DFT results

Formula & Symmetry & Functional & Calculated band gap [eV] \\
\hline
AuBrCl2 & C2/m & HSE06 hybrid DFT & 1.92 \\